Simulation summary

| Crystal | Symmetry | Theory | Result |
|---|---|---|---|
| CsAuBr3 | C2/m | r²SCAN+rVV10 | ΔHf -0.97 eV/atom |
| Cr2VO6 | P4_2/mnm | r²SCAN+U | magnetic moment 0.56 μB per atom |
| La3Co2C3 | P1 | DFT (r2SCAN) | calculated density 6.40 g/cm³; formation energy ΔEcp relative to the most competing phases 263 meV atom⁻¹; E_coh per atom 5.50 eV/atom; DOS at EF 0.46 per eV per atom |
| PtSnS2 | I4/mmm | r²SCAN+rVV10 | calculated density 7.73 g/cm³; formation energy ΔEcp relative to the most competing phases 342 meV atom⁻¹; E_coh per atom 4.19 eV/atom; DOS at EF 0.32 per eV per atom |
| AgCuBr2 | P-4m2 | DFT (r2SCAN) | volume 26.2 Å3/atom |
| AgSbO3 | Pn-3 | DFT (r2SCAN) | ΔHf -1.10 eV/atom |
| CrAl2 | Cmcm | DFT (r2SCAN) | ΔHf -0.13 eV/atom |
| FeTiSnO6 | P2 | r²SCAN+U+rVV10 | magnetic moment 0.00 μB per atom |
| BaRu2O6 | P-31m | hybrid DFT (HSE06) | ΔHf -1.50 eV/atom |
| K3Na(SeS)(CO3) | P1 | DFT (r2SCAN) | ΔHf -1.54 eV/atom |
| GaC3N5 | P1 | r²SCAN+rVV10 | calculated density 2.37 g/cm³; formation energy ΔEcp relative to the most competing phases 90 meV atom⁻¹; E_coh per atom 5.66 eV/atom; DOS at EF 0.04 per eV per atom |
| CuInZrTe4 | P2/m | r²SCAN+rVV10 | ΔHf -0.57 eV/atom |
| BaMg2Sb2 | P-3m1 | diffusion Monte Carlo on cohesion (with LDA's fixed nodes) | atomisation energy per atom calculated with diffusion QMC 3.00 eV/atom |
| Ba3LaMo3O12 | P-1 | r²SCAN+U | formation energy ΔEcp relative to the most competing phases 26 meV atom⁻¹ |
| Ge2TcO6 | P1 | DFT (r2SCAN) | largest atomic magnetic moment 1.35 μB; μ_0M_s 0.00 T; energy of the lowest non-ferromagnetic order relative to the ferromagnetic state -158 meV per magnetic atom |
| GaAlO3 | R-3 | r²SCAN, from the elastic constants | longitudinal sound velocity vl (polycrystalline average) 8.83 km s⁻¹; shear-wave speed in the polycrystal 4.89 km s⁻¹; Debye temperature θD calculated from elastic constants 775 K |